{"formula": "hexagonal WSi2", "sg": "No. 181", "xc": "PBEsol", "lowest optical phonon at the zone centre (negative if imaginary) [cm⁻¹]": 154.8}
{"formula": "CdMgO2", "sg": "No. 160", "xc": "MACE-MPA-0 (machine-learned potential)", "lowest optical phonon at the zone centre (negative if imaginary) [cm⁻¹]": 89.96}
{"formula": "D03-ordered AlFe3", "xc": "PBEsol", "lowest optical phonon at the zone centre (negative if imaginary) [cm⁻¹]": 215.4}
{"formula": "Mg2NaRbAs2", "sg": "No. 99", "case": "constrained to the KNaMg2As2 lattice", "xc": "r2SCAN+D4", "lowest optical phonon at the zone centre (negative if imaginary) [cm⁻¹]": 86.72, "mean electronic relative permittivity": 6.356, "long-wavelength refractive index (mean over directions)": 2.521}
{"formula": "Zr3N2", "sg": "No. 166", "xc": "HSE06", "lowest optical phonon at the zone centre (negative if imaginary) [cm⁻¹]": 104.9}
{"formula": "InIrZrMg", "sg": "No. 216", "case": "+1.5% uniaxial strain parallel to [110]", "xc": "r2SCAN", "lowest optical phonon at the zone centre (negative if imaginary) [cm⁻¹]": 122.3, "mean electronic relative permittivity": 18.75, "long-wavelength refractive index (mean over directions)": 4.330}
{"formula": "AlIn2P3", "sg": "No. 8", "xc": "PBEsol", "lowest optical phonon at the zone centre (negative if imaginary) [cm⁻¹]": 34.97}
{"formula": "MnNa3H6", "sg": "No. 148", "case": "(11-20) in-plane biaxial strain of -3.6%", "xc": "PBEsol", "lowest optical phonon at the zone centre (negative if imaginary) [cm⁻¹]": 102.6}
{"formula": "ZrSSe", "sg": "No. 11", "case": "(100) in-plane biaxial strain of -0.75%", "xc": "PET-OMAD-S+D3(BJ) (machine-learned potential)", "lowest optical phonon at the zone centre (negative if imaginary) [cm⁻¹]": 80.97}
{"formula": "SnScMg2", "sg": "No. 123", "case": "(001) in-plane biaxial strain of +2.4%", "xc": "r2SCAN", "lowest optical phonon at the zone centre (negative if imaginary) [cm⁻¹]": 139.0}
{"formula": "MgH2CdO2Cl2", "sg": "No. 156", "xc": "r2SCAN+D4", "lowest optical phonon at the zone centre (negative if imaginary) [cm⁻¹]": 43.27, "mean electronic relative permittivity": 3.072, "long-wavelength refractive index (mean over directions)": 1.753, "birefringence (extraordinary less ordinary index)": -0.043}
{"formula": "Mg3La", "sg": "Pm-3m", "xc": "r2SCAN", "lowest optical phonon at the zone centre (negative if imaginary) [cm⁻¹]": 123.2}
{"formula": "Ga2RhMg3", "sg": "No. 71", "case": "uniaxially strained by +2% along [100], zero transverse strain", "xc": "HSE06", "remark": "doubtful: it relaxed to a cell whose proportions differ from the given one's by over 8%", "lowest optical phonon at the zone centre (negative if imaginary) [cm⁻¹]": 74.57}
{"formula": "Sc2CaO4", "sg": "No. 227", "xc": "PET-MAD-S 1.6 (machine-learned potential)", "lowest optical phonon at the zone centre (negative if imaginary) [cm⁻¹]": 161.4, "mean lattice thermal conductivity at 300 K [W/(m K)]": 13.15, "mean lattice thermal conductivity at 300 K with a single isotope of each element [W/(m K)]": 13.21}
{"formula": "orthorhombic AgCNS", "sg": "No. 58", "case": "(001) in-plane biaxial strain of -1%", "xc": "r2SCAN", "lowest optical phonon at the zone centre (negative if imaginary) [cm⁻¹]": 12.39, "mean electronic relative permittivity": 3.691, "long-wavelength refractive index (mean over directions)": 1.921}
{"formula": "AgNiBa2As2", "sg": "No. 187", "xc": "PBEsol", "lowest optical phonon at the zone centre (negative if imaginary) [cm⁻¹]": 64.36}
{"formula": "ScBi3Se3Te3", "sg": "No. 160", "xc": "rVV10", "lowest optical phonon at the zone centre (negative if imaginary) [cm⁻¹]": 17.42}
{"formula": "CaSnC4N4S4", "sg": "C2", "xc": "PET-OMAD-S (machine-learned potential)", "lowest optical phonon at the zone centre (negative if imaginary) [cm⁻¹]": 48.96}
{"formula": "Ta7Ni", "sg": "No. 123", "xc": "PBEsol", "lowest optical phonon at the zone centre (negative if imaginary) [cm⁻¹]": 100.3}
{"formula": "WInO4", "sg": "Cmmm", "xc": "PBEsol", "lowest optical phonon at the zone centre (negative if imaginary) [cm⁻¹]": 96.95}
{"formula": "AsCl2Br", "sg": "No. 1", "xc": "rVV10", "lowest optical phonon at the zone centre (negative if imaginary) [cm⁻¹]": 55.69}
{"formula": "Zn2Cu6N", "sg": "No. 225", "xc": "HSE06", "lowest optical phonon at the zone centre (negative if imaginary) [cm⁻¹]": 94.24}
{"formula": "AlInY2N4", "sg": "No. 156", "xc": "PET-OMAD-S (machine-learned potential)", "lowest optical phonon at the zone centre (negative if imaginary) [cm⁻¹]": 51.73}
{"formula": "Sc2LaF3At6", "sg": "No. 8", "xc": "r2SCAN+D3(BJ)", "lowest optical phonon at the zone centre (negative if imaginary) [cm⁻¹]": 42.81}